a-In–Ga–Zn–O with cation ratio In:Ga:Zn = 1:1:2, In atom (with a share of the trapped electrons; neighbours O at 2.05, 2.12, 2.22 and 2.36 Å; nearest metal In at 2.74 Å; 2.78 Å from the defect) at interstitial H (charge -1; as a hydroxyl; nearest metals Ga at 2.4 Å, In at 2.7 Å, In at 2.8 Å, Zn at 3.0 Å and In at 3.0 Å) by r²SCAN (remark: not checked against measurements; a learned potential made the glass; it may ionize in a larger cell; metals trap two of the electrons, and in HSE06 such forms are almost never as stable as charge +1; includes a lasting rearrangement of the glass; without the cell's charged background, about 0.2 eV higher per unit of positive charge; with the core hole its sign may differ) → initial-state In 1s binding energy relative to the average for indium in the defect-free film 0.13 eV, In 1s binding energy shift in the initial-state approximation, relative to the same atom without the defect -0.04 eV
amorphous In-Ga-Zn oxide (In:Ga:Zn = 2:1:1), In atom (bonded to 6 O; 2.66 Å from the defect) at an O vacancy holding two H (charge +2; as one H on metal and a hydroxyl; the missing O was bonded to 3 In; nearest metals In at 1.9 Å, In at 2.1 Å, In at 2.3 Å, In at 3.1 Å and Ga at 3.3 Å) by r²SCAN (remark: not checked against measurements; a learned potential made the glass; without the cell's charged background, about 0.2 eV higher per unit of positive charge; with the core hole its sign may differ) → initial-state In 1s binding energy relative to the average for indium in the defect-free film 0.58 eV, In 1s binding energy shift in the initial-state approximation, relative to the same atom without the defect 0.19 eV
low-density amorphous InGaZnO4 (5.53 g/cm³), In atom (with a share of the trapped electrons; neighbours O at 2.09, 2.23, 2.31 and 2.42 Å; nearest metal Zn at 2.79 Å; 1.69 Å from the defect) at an O vacancy holding one H (charge -1; as H on metal; the missing O was bonded to 2 In and 1 Zn; nearest metals Zn at 1.7 Å, In at 1.7 Å, In at 2.3 Å, Zn at 3.2 Å and In at 3.3 Å) by r²SCAN (remark: not checked against measurements; a learned potential made the glass; metals trap two of the electrons, and in HSE06 such forms are almost never as stable as charge +1; without the cell's charged background, about 0.2 eV higher per unit of positive charge; with the core hole its sign may differ) → initial-state In 1s binding energy relative to the average for indium in the defect-free film 0.07 eV, In 1s binding energy shift in the initial-state approximation, relative to the same atom without the defect 0.03 eV
amorphous In-Zn oxide (In:Zn = 1:3), In atom (bonded to 6 O; 3.59 Å from the defect) at an O vacancy holding two H (charge +2; as one H on metal and a hydroxyl; the missing O was bonded to 2 In and 2 Zn; nearest metals Zn at 1.8 Å, Zn at 2.3 Å, In at 2.5 Å, In at 2.6 Å and Zn at 2.8 Å) by r²SCAN (remark: not checked against measurements; a learned potential made the glass; without the cell's charged background, about 0.2 eV higher per unit of positive charge; with the core hole its sign may differ) → initial-state In 1s binding energy relative to the average for indium in the defect-free film 0.05 eV, In 1s binding energy shift in the initial-state approximation, relative to the same atom without the defect 0.06 eV
amorphous In-Zn-O with In:Zn = 1:5, In atom (bonded to 5 O; 2.88 Å from the defect) at an O vacancy holding two H (charge +2; as one H on metal and a hydroxyl; the missing O was bonded to 3 In; nearest metals In at 2.1 Å, In at 2.2 Å, In at 2.9 Å, Zn at 3.5 Å and In at 3.6 Å) by r²SCAN (remark: not checked against measurements; a learned potential made the glass; without the cell's charged background, about 0.2 eV higher per unit of positive charge; with the core hole its sign may differ) → initial-state In 1s binding energy relative to the average for indium in the defect-free film 0.13 eV, In 1s binding energy shift in the initial-state approximation, relative to the same atom without the defect 0.19 eV
amorphous In-Zn-O with In:Zn = 2:1, In atom (bonded to 5 O; 2.81 Å from the defect) at interstitial H (charge +1; as a hydroxyl; nearest metals In at 2.4 Å, In at 2.7 Å, In at 2.8 Å, In at 2.9 Å and In at 3.3 Å) by r²SCAN (remark: not checked against measurements; a learned potential made the glass; without the cell's charged background, about 0.2 eV higher per unit of positive charge; with the core hole its sign may differ) → initial-state In 1s binding energy relative to the average for indium in the defect-free film -0.07 eV, In 1s binding energy shift in the initial-state approximation, relative to the same atom without the defect -0.02 eV
glassy In2O3, In atom (bonded to 5 O; 3.15 Å from the defect) at an O vacancy holding one H (charge +1; as H on metal; the missing O was bonded to 3 In; nearest metals In at 2.1 Å, In at 2.3 Å, In at 3.1 Å, In at 3.7 Å and In at 3.9 Å) by r²SCAN (remark: not checked against measurements; a learned potential made the glass; includes a lasting rearrangement of the glass; without the cell's charged background, about 0.2 eV higher per unit of positive charge; with the core hole its sign may differ) → initial-state In 1s binding energy relative to the average for indium in the defect-free film -0.10 eV, In 1s binding energy shift in the initial-state approximation, relative to the same atom without the defect -0.13 eV
amorphous In-Ga-O with In:Ga = 3:1, In atom (neighbours O at 2.07, 2.10, 2.11, 2.19 and 2.23 Å; nearest metal In at 3.22 Å; 2.44 Å from the defect) at interstitial H (charge +1; as a hydroxyl; nearest metals In at 2.4 Å, Ga at 2.6 Å, In at 2.7 Å, In at 2.9 Å and Ga at 3.2 Å) by r²SCAN (remark: not checked against measurements; a learned potential made the glass; without the cell's charged background, about 0.2 eV higher per unit of positive charge; with the core hole its sign may differ) → initial-state In 1s binding energy relative to the average for indium in the defect-free film 0.68 eV, In 1s binding energy shift in the initial-state approximation, relative to the same atom without the defect 0.32 eV
a-In–Ga–Zn–O with cation ratio In:Ga:Zn = 3:1:1, In atom (bonded to 5 O; to 6 O without the defect; 2.42 Å from the defect) at an O vacancy (charge 0; the missing O was bonded to 2 In and 2 Zn; nearest metals In at 1.8 Å, Zn at 2.0 Å, Zn at 2.1 Å, In at 2.4 Å and Zn at 3.2 Å) by r²SCAN (remark: not checked against measurements; a learned potential made the glass; with the core hole its sign may differ) → initial-state In 1s binding energy relative to the average for indium in the defect-free film 0.40 eV, In 1s binding energy shift in the initial-state approximation, relative to the same atom without the defect 0.40 eV
amorphous In-Ga-O with In:Ga = 1:2, In atom (bonded to 6 O; 2.39 Å from the defect) at an O vacancy (charge +2; the missing O was bonded to 2 In and 1 Ga; nearest metals Ga at 2.1 Å, In at 2.4 Å, In at 2.7 Å, Ga at 3.0 Å and Ga at 3.4 Å) by r²SCAN (remark: not checked against measurements; a learned potential made the glass; without the cell's charged background, about 0.2 eV higher per unit of positive charge; with the core hole its sign may differ) → initial-state In 1s binding energy relative to the average for indium in the defect-free film 0.63 eV, In 1s binding energy shift in the initial-state approximation, relative to the same atom without the defect 0.34 eV
a-In–Ga–Zn–O with cation ratio In:Ga:Zn = 2:2:1, In atom (bonded to 6 O; 3.98 Å from the defect) at interstitial H (charge -1; as H on metal; nearest metals Zn at 1.6 Å, In at 2.0 Å, In at 3.3 Å, Ga at 3.4 Å and In at 3.6 Å) by r²SCAN (remark: not checked against measurements; a learned potential made the glass; usually not the lowest form at this charge; includes a lasting rearrangement of the glass; without the cell's charged background, about 0.2 eV higher per unit of positive charge; with the core hole its sign may differ) → initial-state In 1s binding energy relative to the average for indium in the defect-free film -0.23 eV, In 1s binding energy shift in the initial-state approximation, relative to the same atom without the defect -0.07 eV
a-In–Ga–Zn–O with cation ratio In:Ga:Zn = 4:1:1, In atom (with a share of the trapped electrons; neighbours O at 2.14, 2.15, 2.20 and 2.22 Å; nearest metal In at 3.02 Å; 1.61 Å from the defect) at an O vacancy (charge 0; the missing O was bonded to 4 In; nearest metals In at 1.6 Å, In at 2.0 Å, In at 2.2 Å, In at 2.6 Å and Ga at 3.7 Å) by r²SCAN (remark: not checked against measurements; a learned potential made the glass; it may ionize in a larger cell; with the core hole its sign may differ) → initial-state In 1s binding energy relative to the average for indium in the defect-free film 0.36 eV, In 1s binding energy shift in the initial-state approximation, relative to the same atom without the defect 0.68 eV